Calculated properties

| formula | space group | method | result |
|---|---|---|---|
| SiTeSe | P21/m | rev-vdW-DF2 | atomic volume 25.1 Å³ per atom |
| Rh2GaB | P-3m1 | DFT-r2SCAN | mass per unit volume 9.46 g/cm³; E_coh per atom 5.43 eV atom⁻¹; total DOS at the Fermi energy 0.412 per eV per atom |